Simulation summary

| Crystal | Space group | Case | Theory | Remark | Result |
|---|---|---|---|---|---|
| In2P3N5 | I-4m2 | 2 GPa | SCAN | - | mean density of states in a window of roughly ±0.2 eV centred on EF 0.265 states/eV per atom |
| PtV | P4/mmm | - | WC | - | mean density of states in a window of roughly ±0.2 eV centred on EF 0.700 states/eV per atom; Fermi velocity averaged over the Fermi surface 4.536 10⁵ m/s |
| AgCsAsCl6 | C2 | uniaxial [001] strain of -0.5% | r²SCAN | doubtful: the average over energy may be far from the value at the Fermi level itself, and can even change the other way | mean density of states in a window of roughly ±0.2 eV centred on EF 0.577 states/eV per atom |
| Ti2NbMoAl4 | Pmmm | - | GGA-PBEsol | - | mean density of states in a window of roughly ±0.2 eV centred on EF 0.558 states/eV per atom |
| PdPt2Bi2 | R-3m | - | DFT-LDA | - | mean density of states in a window of roughly ±0.2 eV centred on EF 0.416 states/eV per atom |
| AgY2Cd | Fm-3m | - | AM05 | - | mean density of states in a window of roughly ±0.2 eV centred on EF 0.984 states/eV per atom; Fermi velocity averaged over the Fermi surface 3.285 10⁵ m/s |
| V2Te | P4/nmm | - | r2SCAN+D3(BJ) | - | mean density of states in a window of roughly ±0.2 eV centred on EF 0.839 states/eV per atom |
| Al4Ta | R-3m | - | r2SCAN+SOC | - | mean density of states in a window of roughly ±0.2 eV centred on EF 0.437 states/eV per atom |
| Y5Ge | C2/m | - | r²SCAN | - | mean density of states in a window of roughly ±0.2 eV centred on EF 1.367 states/eV per atom |
| Zn2Cu2La | I4/mmm | biaxial ε∥ = +2%, (110) plane | r²SCAN | - | mean density of states in a window of roughly ±0.2 eV centred on EF 0.607 states/eV per atom; strain energy per atom 1.137 meV per atom; half-trace of the in-plane stress tensor (compression negative) 0.558 GPa |
| CuPdTiY | F-43m | - | WC | - | mean density of states in a window of roughly ±0.2 eV centred on EF 1.295 states/eV per atom; Fermi velocity averaged over the Fermi surface 2.566 10⁵ m/s; electron spin polarization in an energy window around EF 35.17 %; largest single-site spin moment (m_max) 0.659 Bohr magnetons |
| ZnLaGe3 | I-4m2 | - | BEEF-vdW | - | mean density of states in a window of roughly ±0.2 eV centred on EF 0.486 states/eV per atom |
| NbW3 | Immm | at 6 GPa | HSE | - | mean density of states in a window of roughly ±0.2 eV centred on EF 0.300 states/eV per atom; Fermi velocity averaged over the Fermi surface 9.239 10⁵ m/s |
| NbZr2C2 | C2/c | - | HISS | - | mean density of states in a window of roughly ±0.2 eV centred on EF 0.298 states/eV per atom |
| Nb2TiC2 | Immm | - | r2SCAN+SOC | - | mean density of states in a window of roughly ±0.2 eV centred on EF 0.444 states/eV per atom |
| Ag3ZnPt4La2 | C222 | biaxial ε∥ = +1%, (100) plane | rev-vdW-DF2 | - | mean density of states in a window of roughly ±0.2 eV centred on EF 0.368 states/eV per atom |